Calculations on CoHf2 [I4/mcm] with DFT (PBEsol) yield a formation energy of -0.33 eV per atom.

With rev-vdW-DF2, we obtain for Mo2PtSe3Te3 [R3] a formation energy of -0.14 eV per atom.

With hybrid DFT (HSE06), we obtain for Fe5Ga [P4/mmm] (remark: doubtful: it includes the strain energy of another functional's geometry) a formation energy of 0.05 eV per atom.

Calculations on Ag3BiSe4 [Pc] with DFT (PBEsol) yield a formation energy of -0.01 eV per atom.

Calculations on trinickel silicide [Pm-3m] with DFT (r2SCAN) yield a formation energy of -0.44 eV per atom. As measured, Ni3Si (Pm-3m) has a formation enthalpy of -149 kJ/mol (298 K).

Calculations on AgCuGa2S3Te [Cm] with DFT (PBEsol) yield a formation energy of -0.43 eV per atom.

Calculations on Ca3Cu2P4Zn2 [P-3m1] with DFT (PBEsol) yield a formation energy of -0.82 eV per atom.

With hybrid DFT (HSE06), we obtain for LaW2SiGeC [P4mm] a formation energy of -0.40 eV per atom.

Calculations on AlF5Ta [Immm] with DFT (PBEsol) (remark: doubtful: a missing or small moment may come from starting with too little spin, or none) yield a formation energy of -2.37 eV per atom.

Calculations on LaY4ScO9 [Cm] with DFT (r2SCAN) (remark: doubtful: it includes the strain energy of another functional's geometry) yield a formation energy of -3.81 eV per atom.

With DFT (PBEsol), we obtain for Ge3Pt2Zr [I4/mmm] a formation energy of -0.55 eV per atom.

With DFT (PBEsol), we obtain for NbO4Zr [I-4m2] a formation energy of -3.00 eV per atom.

With DFT (r2SCAN), we obtain for MgPd2Zr [P6_3/mmc] a formation energy of -0.67 eV per atom.

Calculations on C4Ge5Si [Imm2] with vdW-DF3-opt2 (remark: doubtful: it includes the strain energy of another functional's geometry) yield a formation energy of 0.86 eV per atom.

With r²SCAN+D3(BJ), we obtain for Nb3S4Se2 [P3m1] a formation energy of -1.16 eV per atom.

With TM, we obtain for S3SeSn7Te3 [R3m] (remark: doubtful: it includes the strain energy of another functional's geometry) a formation energy of -0.39 eV per atom.

With MACE-MPA-0 (machine-learned potential), we obtain for AgY4Zn [P4/mmm] a formation energy of -0.21 eV per atom.

With TM, we obtain for CaLaY2Te4 [Imma] (Imma order with 46% unlike pairs) a formation energy of -1.54 eV per atom.

With hybrid DFT (HSE06), we obtain for GaH5Na2 [P4/mmm] a formation energy of -0.01 eV per atom.

Calculations on Mo2NbTa [Pmmm] with DFT (r2SCAN) yield a formation energy of -0.09 eV per atom.

Calculations on C14H4Se12 [P-1] with MS0 (remark: doubtful: it includes the strain energy of another functional's geometry) yield a formation energy of 0.48 eV per atom.

Calculations on Cr5NiTe8 [P2/m] with DFT (r2SCAN) yield a formation energy of -0.40 eV per atom.

Calculations on Ge2IrRhSr [I-4m2] with hybrid DFT (HSE06) (remark: doubtful: it includes the strain energy of another functional's geometry) yield a formation energy of -0.86 eV per atom.

With AM05, we obtain for BaO6RuScSr [F-43m] (remark: not the ground state; doubtful: it includes the strain energy of another functional's geometry) a formation energy of -2.67 eV per atom.

Calculations on MgNdNi2P2 [P-3m1] with DFT (PBEsol) yield a formation energy of -0.93 eV per atom.

Calculations on IrNb [Pnma] with hybrid DFT (HSE06) yield a formation energy of -0.59 eV per atom.

With RPA@r²SCAN, we obtain for C3Ta3TiW2 [P3m1] a formation energy of -0.51 eV per atom.

With hybrid DFT (HSE06), we obtain for Ba2IrS6 [Fm-3m] a formation energy of -0.70 eV per atom.

With mBEEF, we obtain for CGe3Pb2 [P3m1] (remark: doubtful: it includes the strain energy of another functional's geometry) a formation energy of 0.56 eV per atom.

With DFT (r2SCAN), we obtain for Y2TeO6 [I-42m] a formation energy of -2.59 eV per atom.

Calculations on GeSeTe [Immm] with HSE06+D3(BJ) yield a formation energy of -0.10 eV per atom.

With DFT (PBEsol), we obtain for AgAuPd2Sn2 [P3m1] a formation energy of -0.27 eV per atom.